SnC7 [P-43m] by DFT-PBE → heat of formation 1.3 eV atom⁻¹
RbOs2Se6 [Fd-3m, No. 227] by MACE-MPA-0 (machine-learned potential) → heat of formation -0.1 eV atom⁻¹
GaAs [P63/mmc, No. 194] by DFT-PBE → heat of formation 0.0 eV atom⁻¹ [measured: GaAs (F-43m): formation enthalpy -17 kcal/mol (298 K)]
Pb2MgSSe2 [Immm, No. 71] by DFT-PBEsol → heat of formation -0.8 eV atom⁻¹
ordered Si0.5Sn0.5 [Pmma, No. 51] by rSCAN (remark: doubtful: it includes the strain energy of another functional's geometry) → heat of formation 0.2 eV atom⁻¹
Hf2Al3C4 [P63/mmc, No. 194] by DFT (LDA) (remark: doubtful: it includes the strain energy of another functional's geometry) → heat of formation -0.6 eV atom⁻¹
FeCoPtNi [P2/m, No. 10] by SevenNet-0 (machine-learned potential) → heat of formation 0.0 eV atom⁻¹
ordered ScIn0.5Ga0.5O3 [P-6m2, No. 187] by DFT-PBEsol → heat of formation -2.6 eV atom⁻¹